DFT results

Sr(IO3)2·H2O in C2/c by r2SCAN meta-GGA (remark: has imaginary modes; without LO-TO splitting) -> highest-frequency Γ mode without LO–TO splitting 3590 cm⁻¹